Computed values

With r2SCAN+rVV10, we obtain for polar orthorhombic Hf0.5Zr0.5O2 (space group 29) with cation-site Y at 12.5% and compensating O vacancies on 3.12% of the O sublattice ((001) film at +2% biaxial strain, one quasi-random Hf14Zr14Y4O62 cell) an effective coordination number of yttrium of 6.7, a mean bond distance of Y to its bonded neighbours of 2.304 Å, an effective coordination number of hafnium of 6.4, a mean bond distance of Hf to its bonded neighbours of 2.132 Å, an effective coordination number of zirconium of 6.4 and a mean bond distance of Zr to its bonded neighbours of 2.152 Å.

With r2SCAN+rVV10, we obtain for t-ZrO2:Y (P42/nmc) with 6.25% Y on the cation sublattice and 1.56% charge-compensating V_O on the O sublattice (clamped to the polar phase's (001) plane at 0% biaxial strain, in its own lowest orientation, one quasi-random Zr30Y2O63 cell) an effective coordination number of yttrium of 7.5, a mean bond distance of Y to its bonded neighbours of 2.317 Å, an effective coordination number of zirconium of 6.4, a mean bond distance of Zr to its bonded neighbours of 2.150 Å, an effective coordination number of oxygen of 3.3 and a mean bond distance of O to its bonded neighbours of 2.158 Å.

Calculations on polar orthorhombic Hf0.5Zr0.5O2 (space group 29) with cation-site Y at 6.25% and compensating O vacancies on 1.56% of the O sublattice ((111) film at -3% biaxial strain, one quasi-random Hf15Zr15Y2O63 cell) with r2SCAN+rVV10 yield an effective coordination number of yttrium of 6.4, a mean bond distance of Y to its bonded neighbours of 2.235 Å, an effective coordination number of hafnium of 6.7, a mean bond distance of Hf to its bonded neighbours of 2.109 Å, an effective coordination number of zirconium of 6.6 and a mean bond distance of Zr to its bonded neighbours of 2.120 Å.

Calculations on Y-doped ferroelectric HfO2 (Pca21, 6.25% cation substitution, 1.56% of O sites vacant for charge compensation) with dopants filling adjacent (001) cation planes one after another (stress-free, Hf30Y2O63 cell) with r2SCAN+rVV10 yield an effective coordination number of yttrium of 5.9, a mean bond distance of Y to its bonded neighbours of 2.225 Å, an effective coordination number of hafnium of 6.7, a mean bond distance of Hf to its bonded neighbours of 2.132 Å, an effective coordination number of oxygen of 3.4 and a mean bond distance of O to its bonded neighbours of 2.135 Å.